DFT results

crystal & symmetry & system & method & remark & result \\
\hline
cubic Si5Ge3 & #215 & substitutional Sb impurity at the Si site (next to 3 Ge and 1 Si), 10% Sb doping & PBE & - & computed largest gap near E_F 0.201 eV; computed gap between the highest occupied and lowest unoccupied levels 0.000 eV \\
orthorhombic ZnCdHg8S10 & #21 & - & Stillinger-Weber (force field) & - & bulk modulus B 68 GPa \\
LaLuB12 & Fm-3m & - & optB86b-vdW & - & computed bandgap energy 0.00 eV \\
GaN & R-3m & neutral N interstitial, 28-atom cell & PBEsol & doubtful: the moment doesn't fit the electron count, so bands are partly filled on this k-mesh & net μ_spin per cell 0.818 μB; maximum local spin moment 0.211 μB \\
cubic Zr3VC4 & #221 & substitutional Sc impurity at the vanadium site, 1 in every 4 substituted & PBEsol & - & mean density of states in a window of roughly ±0.4 eV centred on E_F 0.221 states/eV per atom \\
CaCd2P2 & P-3m1 & (11-20) surface, 4.3 Å film & PBE0@PBE & - & electron affinity (EA) 2.96 eV \\
orthorhombic Li4GeS2O2 & #63 & - & PBE & - & orientationally averaged electronic relative permittivity ε_r,∞ 3.794; n_∞ (orientational average) 1.948 \\
orthorhombic TaNbN2 & #44 & substitutional B impurity at the N site (next to 4 Nb and 2 Ta), 5% B doping & r2SCAN & - & unit-cell edge length a 2.954 Å; length of lattice vector b 11.51 Å; c-axis lattice parameter 5.124 Å; average nearest-neighbor distance at the 6-coordinate dopant site 2.240 Å; per-atom volume change ΔV/V_0 0.699 % \\
trigonal Sn3SeTe2 & #164 & (10-10)-oriented surface, 11.4 Å thick film & PBEsol & doubtful: the gap is so narrow that the bands may be crossed or inverted & computed smallest direct gap 0.031 eV \\
orthorhombic Mn2Fe3 & #69 & (010)-oriented surface, 5.9 Å thick film & MEAM (force field) & - & surface formation energy 2.01 J m⁻² \\
ZrO2 & P42/nmc & neutral O vacancy, 24-atom cell, O-rich & PBE & doubtful: it includes the strain energy of another functional's geometry & defect formation enthalpy ΔH_f 5.80 eV \\
beta-Si3N4 & P63/m & B substituting for Si, 1 in 12 & PBEsol & doubtful: the moment doesn't fit the electron count, so bands are partly filled on this k-mesh & net μ_spin per cell 0.854 μB; maximum local spin moment 0.173 μB \\
orthorhombic Cs2ZnBr4 & #62 & substitutional Cl impurity at the Br site (site 3 of 3), 1 in every 16 substituted & SevenNet-0 (machine-learned potential) & - & substitution energy -0.32 eV \\
tolbachite (CuCl2) & C2/m & sheet, 2 layers & r2SCAN+D3(BJ) & - & electron affinity (EA) 6.39 eV \\
rhombohedral TaNb2N3 & #155 & neutral Ta vacancy, -1% biaxial (0001) strain, 24-atom supercell, elemental reference states & PBE & doubtful: it includes the strain energy of another functional's geometry & defect formation enthalpy ΔH_f 3.10 eV \\
rhombohedral W4Mo & #166 & substitutional vanadium impurity at the Mo site, 1 in every 7 substituted & PET-MAD-S 1.6 (machine-learned potential) & - & substitution energy -0.43 eV \\
monoclinic Zr2Se3Te & #8 & - & r2SCAN & doubtful & mean density of states in a window of roughly ±0.2 eV centred on E_F 0.079 states/eV per atom \\
CaF2-type CoSi2 & - & (111)-oriented surface, 15.3 Å thick film & PBEsol & - & mean nearest-neighbour distance 2.288 Å; height difference between the highest and lowest nuclei in the film 13.61 Å; shortest interatomic contact 2.269 Å \\
monoclinic In2GaAl3P6 & #8 & neutral Al vacancy (site 1 of 2), 36 atoms/cell & HSEsol & doubtful: the moment doesn't fit the electron count, so bands are partly filled on this k-mesh & computed largest gap near E_F 1.205 eV; computed gap between the highest occupied and lowest unoccupied levels 0.000 eV; net μ_spin per cell 1.5 μB; maximum local spin moment 0.331 μB \\
HfTiSi2 & - & slab cut parallel to the (010) plane, thickness: approx. 10 Å, indexing: ordered cell & LDA & - & mean density of states in a window of roughly ±0.2 eV centred on E_F 0.713 states/eV per atom \\
monoclinic Si3CGe2 & #8 & substitutional B impurity at the C site (site 1 of 2), 1 in every 6 substituted & r2SCAN & - & unit-cell edge length a 13.72 Å; length of lattice vector b 3.567 Å; c-axis lattice parameter 8.692 Å; average nearest-neighbor distance at the 4-coordinate dopant site 2.052 Å; per-atom volume change ΔV/V_0 0.706 % \\
Mg2CdZnO4 & R3m & - & LDA+U & - & m_h* (harmonic average over directions) 1.160 m_e \\
Co2Pd & P-3m1 & Fe substituting for Co, 1 in 18 & PET-OMat-S (machine-learned potential) & - & substitution energy -0.10 eV \\
tetragonal SiGeC2 & #115 & (100)-oriented surface, 4.7 Å slab, dangling bonds saturated with H & r2SCAN & - & surface energy γ relative to the bulk crystal and gas-phase H2 -0.192 J m⁻² \\
tetragonal Ag2InGaTe4 & #82 & - & LDA & - & unit-cell edge length a 6.321 Å; c-axis lattice parameter 12.21 Å \\
tetragonal HfNi4As2 & #136 & - & revTPSS & doubtful: it includes the strain energy of another functional's geometry & formation energy -0.56 eV atom⁻¹ \\
monoclinic HfSnSe2Te2 & #6 & - & r2SCAN+D3(BJ) & - & unit-cell edge length a 6.617 Å; length of lattice vector b 3.831 Å; c-axis lattice parameter 6.984 Å; D_calc 6.663 g cm⁻³; mean nearest-neighbour distance 2.731 Å; interaxial angle β in the conventional cell 90.53 ° \\
BiSb3Te6 & Cm & neutral Sb interstitial, 30-atom cell & PBE+D3(BJ) & - & maximum host-atom displacement 0.723 Å \\
chalcopyrite CuAlS2 & - & (110)-oriented surface, 7.5 Å thick film & PBE & - & electron affinity (EA) 3.73 eV \\
trigonal InBNSb & #156 & substitutional Si impurity at the N site, (0001) biaxial strain ε_∥ = -1.2% (ordered-cell indexing), 25% Si & AM05 & - & mean density of states in a window of roughly ±0.4 eV centred on E_F 0.177 states/eV per atom \\
trigonal MgHgZnS3 & #156 & (11-20)-oriented surface, 4.0 Å thick film & HSE06@PBE & - & electron affinity (EA) 3.23 eV \\
monoclinic Fe3CoB4 & #6 & - & PW91 & doubtful: it includes the strain energy of another functional's geometry & formation energy -0.34 eV atom⁻¹ \\